PBEsol predicts that Pb<sub>7</sub>S<sub>5</sub>Se<sub>2</sub> in C2/m has a formation energy from the elements of -0.55 eV atom⁻¹.